DFT results

With PBE0-D3(BJ)//ωB97X-D3(BJ), we obtain for the vapor-phase elimination of atomic H from MoH5 to give MoH4 (remark: not checked against measurements) a 0 K bond dissociation energy of 2.03 eV.